First-principles data

crystal & system & theory & remark & outward displacement of the Y atom [Å] & number of the Y atom's remaining bonds to the surface \\
\hline
bare bixbyite Y2O3(111) & top Y atom (originally bonded to 5 O) carrying 3 Cl and 1 TMEDA (the surface has 3 H on its O atoms; TMEDA = tetramethylethylenediamine), 1.94 nm² cell & r2SCAN+rVV10 & a state may be metastable & 1.06 & 3 \\